Computed values

Compound & Space group & Case & Method & Remark & Result \\
\hline
low-density a-InGaZnO$_4$ model with ρ = 4.75 g·cm⁻³ & - & O atom (neighbours Ga at 1.82 Å (which has 4 O), In at 2.19 Å (5 O), In at 2.22 Å (5 O)), defect-free, melt-quenched sample 4, broadened by 1 eV, energy scale aligned to the experimental peak of ZnO & r2SCAN with half a core hole & such values missed their lab check; a learned potential made the glass & onset energy of the oxygen K-edge NEXAFS spectrum at the 0.25 Mb level 531.61 eV; O K-edge XAS centroid (528–548 eV) 538.51 eV; E$_{peak}$ (O K-edge XAS, peak 1 of 3) 533.6 eV; energy of the 2nd of 3 maxima in the oxygen K-edge X-ray absorption spectrum 535.6 eV; O K-edge XANES peak position (peak 3 of 3) 542.7 eV \\
amorphous In-Ga-Zn oxide (In:Ga:Zn = 4:2:3) & - & O atom (neighbours Zn at 1.80 Å (which has 3 O), In at 2.07 Å (6 O), In at 2.14 Å (6 O)), defect-free, quenched sample 1, 1 eV broadening, energy scale calibrated to ZnO's measured peak & LAK with a full core hole on r2SCAN geometries & not checked against measurements; a learned potential made the glass & maximum cross-section σ$_{max}$ of the 1st of 3 O K-edge absorption peaks 1.22 Mb; peak absorption cross section at the oxygen K edge (2nd peak out of 3) 0.55 Mb; O K-edge XANES peak cross-section (peak 3 of 3) 0.56 Mb \\
o-HfO$_2$ & Pca2$_1$, No. 29 & $\mathrm{Al_{i}}$ center, at the chemical-potential limit giving the lowest formation energy, Δμ(Al) = -0.37 eV (elemental reference) & r2SCAN with HSE06 band edges & a lower state may be missing; not checked against measurements & defect formation energy of the +3 charge state for E$_F$ at the valence band edge -8.07 eV; defect formation energy of the +1 charge state for E$_F$ at the valence band edge 1.09 eV; defect formation energy of the 0 charge state for E$_F$ at the valence band edge 6.07 eV; defect formation energy of the -1 charge state for E$_F$ at the valence band edge 11.01 eV; defect formation enthalpy with the Fermi energy at midgap 1.06 eV \\
CH$_2$NH$_2$(ads) → CHNH$_2$(ads) + H(ads) on the Ru(0001) surface & - & - & optB88-vdW//rev-vdW-DF2 & not checked against measurements & reaction energy with each species adsorbed separately -0.20 eV \\
gas-phase reaction HfCl4 + cyclo[CH2SiH2CH2SiH2] → Hf(CH2SiH2CH2SiH2Cl)Cl3 & - & second reactant: a molecular model of a carbosilane ring of two Si; surface modeled: a low-k organosilicate & PW6B95-D3(BJ)//ωB97X-D3(BJ) & not checked against measurements; the new group bends back onto the metal, which a surface may not allow; the bond is only partly broken in the product & ΔH of reaction at 298 K -20.0 kJ/mol \\
SiOCH, modeled as methylated amorphous SiO$_2$ with 2.8 Si-CH$_3$ and 1.4 OH per nm² & - & reaction O-H* + SiH3(NiPr2) → O-SiH3* + HNiPr2 (SiH3(NiPr2) = (diisopropylamino)silane), A = 1.45 nm², P = 10 Pa & transition-state theory on ωB97M-V//r2SCAN+rVV10 & r2SCAN+rVV10 missed its lab check on sticking probabilities; one patch of a glass that a learned potential made; the slab may have a lower form & log10 of the net turnover frequency in s⁻¹ at 150 °C, neglecting competing reactions 1.3; log10 of the net turnover frequency in s⁻¹ at 250 °C, neglecting competing reactions 0.5; log10 of the net turnover frequency in s⁻¹ at 350 °C, neglecting competing reactions 0.0; log10 of the net turnover frequency in s⁻¹ at 450 °C, neglecting competing reactions -0.4 \\
bilayer of a-Al$_2$O$_3$ on top of a-InGaZn$_4$O$_7$ & - & Al atom (bonded to 4 O at 1.81 to 2.05 Å and 1 N at 1.90 Å; bonded to the added N; 2.1 Å into the amorphous Al2O3 from the interface) at an O vacancy with added NH (charge 0; at the interface) in a stack & r2SCAN ΔSCF on HSE06 geometries & atoms' shifts narrowly missed their lab check; one small model of the interface; includes a wider rearrangement of the stack; atoms move off their sites; the frozen core made Al's shifts 12% off in test molecules & Al 2p chemical shift from the average binding energy in the bulk-like region of the amorphous Al$_2$O$_3$ in the absence of the defect -0.44 eV \\
a-Si$_3$N$_4$ with an areal density of 4.3 per nm² for NH$_2$ and 4.3 per nm² for NH & - & tetrakis(dimethylamido)hafnium adsorbed on a full inhibitor layer of HCOOH (bound by HCOOH + NH2* → CHO2* + NH3; 4.3 per nm²), 1.16 nm² periodic slab model & transition-state theory on ωB97M-V//r2SCAN+rVV10 & not checked against measurements; one patch of a glass that a learned potential made; the slab has a lower form; with estimated vibrations & activation energy of non-dissociative desorption at 250 °C (Arrhenius) 1.07 eV; lg(k$_{des}$/s⁻¹), molecular desorption, T = 150 °C 8.7; lg(k$_{des}$/s⁻¹), molecular desorption, T = 250 °C 11.2; lg(k$_{des}$/s⁻¹), molecular desorption, T = 350 °C 12.8 \\